Computed values

compound & symmetry & system & functional & cell volume per atom [A^3/atom] \\
\hline
monoclinic CoNi$_3$Si$_4$ & Pm & -1.5% biaxial strain in the (010) plane & DFT-PBEsol & 11.7 \\